DFT results

We ran HSEsol on a sheet of NbS2H and found that its calculated largest spacing between adjacent energy levels near the Fermi level is 3.152 eV and its calculated E_gap (HOMO-LUMO) is 3.152 eV. When KTaO3 (Pm-3m) is calculated with PBEsol0, the calculated largest spacing between adjacent energy levels near the Fermi level is 4.289 eV and the calculated E_gap (HOMO-LUMO) is 4.289 eV. As measured, it has a band gap of 3.6 eV (n-type).